CAM-B3LYP gives tetragonal KBaSF [P4/nmm] a calculated band gap of 6.64 eV.
MS-B86bl predicts that Ti2LiAl3 [Cmmm] (on the lattice of Ti2ZnAl3) has a calculated band gap of 0.00 eV.
DFT (LDA) gives tetragonal ScTiZr6Cu4 [I4mm] (+1.2% isotropic strain within the (001) plane) a DOS within ~0.4 eV of E_F of 0.773 states/eV per atom.
DSH predicts that SrAg2O2 [I41/amd] has a calculated min. direct gap of 3.361 eV.